Simulation summary

When Ta$_{Zr}$ in ordered PbZr$_{0.5}$Ti$_{0.5}$O$_3$ (space group #25) (sublattice concentration 1/4) is calculated with PBE0, the theoretical gap between filled and empty levels is 0.000 eV.
When GaAlSb2 (space group P3m1) is calculated with LDA, the theoretical gap between filled and empty levels is 0.112 eV.
When Ge$_{Ga}$ in AgGaNBr (space group #160) (sublattice concentration 1/7) is calculated with r2SCAN+D3(BJ), the theoretical gap between filled and empty levels is 0.000 eV.
When Ti$_{Nb}$ in KNbH$_3$ (space group #166) (1 in every 7, with -1% equibiaxial strain parallel to (111) in the ordered crystal's frame) is calculated with r²SCAN, the theoretical gap between filled and empty levels is 0.000 eV.
We ran r²SCAN on substitutional Rb on the K site in KCuH3 (space group I4/mcm, No. 140) (sublattice concentration 1/8) and found that its theoretical gap between filled and empty levels is 0.000 eV.
When neutral Cu$_{i}$ in ordered Ga$_{0.5}$In$_{0.5}$As$_{0.5}$Sb$_{0.5}$ (space group #156) (36-site supercell) is calculated with LDA, the theoretical gap between filled and empty levels is 0.000 eV.
When neutral V$_{Si}$ (site 5 of 5) in Ge$_7$Si$_5$ (space group #146) (24-site supercell) is calculated with optB86b-vdW, the theoretical gap between filled and empty levels is 0.000 eV.
When S$_{Se}$ (6-fold site) in ordered Sb$_2$Se$_{1.5}$Te$_{1.5}$ (space group #2) (sublattice concentration 1/9) is calculated with HSE06 (remark: doubtful: the step to a band edge, which was taken from another method's bands, may not hold here), the theoretical gap between filled and empty levels is 0.000 eV.
When a neutral In vacancy in Cu2InGaO4 (space group Pmma) (32-atom cell) is calculated with LDA, the theoretical gap between filled and empty levels is 0.000 eV.
When In$_4$NPAs$_2$ (space group #1) is calculated with PBEsol, the theoretical gap between filled and empty levels is 0.000 eV.
When neutral V$_{Ga}$ in GaAlNP (space group #156) (36-site supercell) is calculated with PBEsol (remark: doubtful: the moment doesn't fit the electron count, so bands are partly filled on this k-mesh), the theoretical gap between filled and empty levels is 0.000 eV.
We ran PBE on C$_{N}$ (next to 6 Sc) in ordered Sc$_{0.75}$In$_{0.25}$N (space group #123) (sublattice concentration 1/16) and found that its theoretical gap between filled and empty levels is 0.000 eV.
When neutral V$_{Se}$ in TiMoSeTe$_3$ (space group #156) (24-site supercell) is calculated with optB88-vdW, the theoretical gap between filled and empty levels is 0.060 eV.
When a neutral N-on-Al antisite in InGaAl2N4 (space group P-42m) (32-atom cell) is calculated with LDA (remark: doubtful), the theoretical gap between filled and empty levels is 0.508 eV.
We ran PBE on Sn substituting for Ga in zinc-blende GaSb (space group F-43m) (12.5% Sn) and found that its theoretical gap between filled and empty levels is 0.000 eV.
We ran PBE0@PBE on N$_{O}$ in α-quartz germanium dioxide (sublattice concentration 1/18) and found that its theoretical gap between filled and empty levels is 3.903 eV, its net spin moment of the cell is 1 μB and its largest spin moment on one atom is 0.309 μB.
When Se$_{Cl}$ (next to 2 Zn) in ordered Mg$_{0.5}$Zn$_{0.5}$Cl$_2$ (space group #115) (12.5% Se-doped) is calculated with PBE0@PBE, the theoretical gap between filled and empty levels is 2.799 eV, the net spin moment of the cell is 1 μB and the largest spin moment on one atom is 0.375 μB.
We ran LDA on Ga substituting for Si in Co4SiGe3 (space group R3) (1 in 4) and found that its theoretical gap between filled and empty levels is 0.000 eV.
When Si$_{Ga}$ (site 2 of 5) in Ga$_5$AlN$_6$ (space group #156) (20% Si-doped) is calculated with HSE03, the theoretical gap between filled and empty levels is 0.000 eV.
When P$_{Si}$ (site 4 of 7) in ordered Ge$_{0.125}$Si$_{0.875}$ (space group #6) (7.14% P-doped) is calculated with PBEsol, the theoretical gap between filled and empty levels is 0.000 eV.
We ran LDA on neutral V$_{Cd}$ (site 1 of 3) in Cd$_5$ZnO$_6$ (space group #164) (36-site supercell) (remark: doubtful: the moment doesn't fit the electron count, so bands are partly filled on this k-mesh) and found that its theoretical gap between filled and empty levels is 0.000 eV.
When Nb substituting for Zr in HfZr2Se6 (space group P-3m1) (25% Nb) is calculated with PBE+D3(BJ), the theoretical gap between filled and empty levels is 0.000 eV.
When neutral P$_{In}$ (next to 3 As and 1 P) in In$_6$PAs$_5$ (space group #21) (24-site supercell) is calculated with LDA, the theoretical gap between filled and empty levels is 0.000 eV.
We ran r²SCAN on In$_{Sn}$ (site 1 of 3) in ordered Sn$_{0.375}$Si$_{0.125}$Ge$_{0.5}$ (space group #8) (sublattice concentration 1/12) and found that its theoretical gap between filled and empty levels is 0.000 eV.
We ran PBEsol on Ga substituting for Hg (next to 4 S) in HgZnSTe (space group P3m1) (1 in 8) and found that its theoretical gap between filled and empty levels is 0.000 eV.
We ran PBE+D3(BJ) on BiSbTe$_3$ (space group #160) and found that its theoretical gap between filled and empty levels is 0.074 eV.
We ran PW91 on a neutral Cu interstitial in diamond cubic Si (space group Fd-3m) (32-atom cell) and found that its theoretical gap between filled and empty levels is 0.000 eV.
We ran LDA on S$_{P}$ (next to 4 Al) in ordered In$_{0.5}$Al$_{0.5}$P$_{0.5}$Sb$_{0.5}$ (space group #115) (sublattice concentration 1/8) and found that its theoretical gap between filled and empty levels is 0.000 eV.
We ran vdW-DF-cx on S$_{Ge}$ (site 5 of 5) in ordered Si$_{0.5}$Ge$_{0.5}$ (space group #8) (sublattice concentration 1/15) and found that its theoretical gap between filled and empty levels is 0.000 eV.
We ran PBEsol on neutral V$_{In}$ in ordered In$_{0.5}$Ga$_{0.5}$N (space group #156) (36-site supercell) and found that its theoretical gap between filled and empty levels is 0.000 eV.
When PdPtS$_2$ (space group #47) is calculated with PBE, the theoretical gap between filled and empty levels is 0.000 eV.
We ran PBE on a neutral Tl self-interstitial in TlVC2 (space group R3m, No. 160) (simulation box of 28 atoms) and found that its theoretical gap between filled and empty levels is 0.000 eV.